r²SCAN run on InGa2N2As (space group Imm2) finished: a = 3.487 Å, unit-cell edge length b = 3.629 Å, c-axis lattice parameter = 15.14 Å, density = 6.193 g cm⁻³, mean NN distance = 2.103 Å, distance from arsenic to the closest atom in its first coordination shell = 2.364 Å